First-principles data

monoclinic ZrO2 (P21/c), Ni on Zr's site, charge -1, spin 1/2, about C1 symmetry, nucleus: Zr with 7 O at 2.05 to 2.30 Å, 3.8 Å from the atom with the most spin by DFT-HSE06 (remark: hardly checked against measurements for such a metal; the isotropic part is numerically unsure by about 3 MHz; the isotropic part lacks core polarization) → ⁹¹Zr hyperfine interaction tensor eigenvalue closest to zero 4.59 MHz, intermediate-magnitude principal value of the ⁹¹Zr hyperfine tensor 4.63 MHz, largest-magnitude principal value of the ⁹¹Zr hyperfine tensor 7.63 MHz